First-principles data

* boron arsenide (space group F$\bar{4}$3m, No. 216), compressive loading in the [111] direction, uniaxial stress state: RPBE true stress in compression at 22.8% strain 78.9 GPa, true stress in compression at 24% strain 78.5 GPa, true stress in compression at 26% strain 58.1 GPa